the reactant complex of the gas-phase protolysis Al(CH3CH(CH3)O)(CH3)2 + HCl → Al(CH3)2Cl + CH3CH(CH3)OH (spin-zero state) was studied in r2SCAN-D4//ωB97X-D3(BJ) (remark: not checked against measurements), where its ΔH(298 K) relative to separated reactants equals -37.2 kJ mol⁻¹.

a neutral Zn atom interacting with a neutral Se atom in vacuum (lowest-energy electronic solution found, head-on encounter, energy as ECM) was studied in scalar-relativistic ωB97M-V (remark: not checked against measurements), where its closest-approach distance at 1 eV equals 1.776 Å, its closest-approach distance at 3 eV equals 1.668 Å, its closest-approach distance at 10 eV equals 1.481 Å, its closest-approach distance at 30 eV equals 1.261 Å, its closest-approach distance at 100 eV equals 1.006 Å and its closest-approach distance at 300 eV equals 0.799 Å.

The reaction PH2(tBu) → PH(tBu)* + H* (opening one of the surface's Si-Si bonds; PH2(tBu) = (tert-butyl)phosphine) on Si(100)-(2×1):Cl with one Cl per dimer atom (supercell area of 1.18 nm²) was studied in ωB97M-V//r2SCAN+rVV10 (remark: not checked against measurements), where its reaction energy before product desorption, relative to the separated reactants equals 0.24 eV.

Within one-shot HSE06 on r2SCAN+rVV10 orbitals and geometries, a substrate-free HfO2 film 8 cation layers thick, cut parallel to the (-101) plane of the monoclinic P21/c crystal (εxx = εyy = +3%, clean slab) (remark: not checked against measurements; the k-mesh can miss a band edge) is found to have a VBM depth below the mean vacuum level of the two faces of 7.31 eV, an EA (average of both surfaces) of 1.47 eV and a calculated band gap (counting any surface states) of 5.83 eV.

Within rev-vdW-DF2//r2SCAN+rVV10, the reaction MoO2Br2 → MoOBr2* + O* on bare Co(0001) (0.84 nm² cell) (remark: r2SCAN+rVV10 missed its lab check on barriers; from a constrained structure, not a true saddle) is found to have a transition-state energy relative to the separated reactants of -1.94 eV.

the surface reaction Rh(CH3)(PF3)2_ads → Rh(PF3)2_ads + CH3_ads over Rh(111) was studied in rev-vdW-DF2 (remark: this method missed its lab check; DFT didn't follow the whole path), where its energy barrier for the surface reaction from the adsorbed initial state equals 0.21 eV.

Within DD-RSH-CAM, a B-on-O substitution (B_O) in alpha-Al2O3 (remark: the host's gap may be too wide) is found to have an ε(3+/2+) − Ev of 4.91 eV, an Ec − ε(3+/2+) of 5.07 eV, an ε(2+/+) − Ev of 5.68 eV, an Ec − ε(2+/+) of 4.30 eV, an ε(-/2-) − Ev of 7.43 eV and an Ec − ε(-/2-) of 2.55 eV.

a free-standing (111) slab of polar orthorhombic (Pca21) Hf0.5Zr0.5O2 with 5 cation layers (c as the polar axis, Hf and Zr alternating plane by plane, each face of the 45 Å² slab cell carrying 4 × (NH instead of O)) was studied in r2SCAN+rVV10 (remark: not checked against measurements; sensitive to the arrangement of H), where its vacuum level of the positively polarized surface relative to the negatively polarized surface equals -1.72 eV and its ionisation potential shift relative to the clean slab (measured from the bulk valence band maximum, averaged over the two faces) equals -1.68 eV.

a neutral Nb atom interacting with a neutral Re atom in vacuum (zero of energy at infinitely separated atoms, lowest electronic state obtained) was studied in scalar-relativistic CCSD(T) (remark: not checked against measurements; lacks spin-orbit coupling, which matters here; less sure, as one determinant describes the pair poorly), where its potential energy of interaction with the atoms 1.1 Å apart equals 129.3 eV, its potential energy of interaction with the atoms 1.2 Å apart equals 75.74 eV, its potential energy of interaction with the atoms 1.3 Å apart equals 42.75 eV, its potential energy of interaction with the atoms 1.4 Å apart equals 22.39 eV, its potential energy of interaction with the atoms 1.5 Å apart equals 9.983 eV and its potential energy of interaction with the atoms 2 Å apart equals -4.416 eV.

Within optB88-vdW//rev-vdW-DF2, the Cu(111)-mediated cleavage SiHOCH(CH2N(CH3)2)(CH3)_ads → dmap_ads + SiH_ads (dmap: 1-dimethylamino-2-propoxide) (remark: the same calculation in rev-vdW-DF2 missed its lab check) is found to have an energy barrier for the surface reaction from the adsorbed initial state of 1.18 eV.

Within optB88-vdW//rev-vdW-DF2, the reaction Ti(CH3CH(CH3)O)2* + H* → Ti(CH3CH(CH3)O)* + CH3CH(CH3)OH* on Si-terminated C49-TiSi2(021) (axes a < c < b) (remark: the same calculation in rev-vdW-DF2 missed its lab check; the surface itself rearranges; only an estimate, as no saddle converged) is found to have a ΔE‡ from the separately adsorbed reactants of 1.68 eV.

Within rev-vdW-DF2, the reaction CH2C(C)CH2* → CH2C(C)CH* + H* on Al-terminated RuAl(100) precovered with 1.9 tmm per nm² (1.07 nm² cell, tmm: trimethylenemethane) is found to have a dTS(C-H), breaking bond of 1.59 Å, an absolute value of the transition-state imaginary frequency, frozen slab of 1021 cm⁻¹, a total net Bader charge of the adsorbed species in the TS geometry of -2.91 e and a zero-point energy contribution to the forward activation barrier of -0.19 eV.